First-principles data

Crystal  Symmetry  System  Functional  Strain energy [meV atom⁻¹]  Axial stress under uniaxial loading (tensile positive) [GPa]
ordered Mg$_{0.875}$Zn$_{0.125}$  P$\bar{6}$m2, no. 187  +0.5% [1$\bar{1}$00] uniaxial strain  SevenNet-0 (machine-learned potential)  0.039  0.117